Task: estimate the the Bethe-Salpeter equation (on r2SCAN's bands, from G0W0's gap) result for Nb<sub>3</sub>TaMgLi<sub>2</sub>O<sub>8</sub> in R-3m, no. 166 (gap: G0W0).
Answer: calculated E<sub>opt</sub> (lowest bright exciton, QP gap from G0W0) 2.41 eV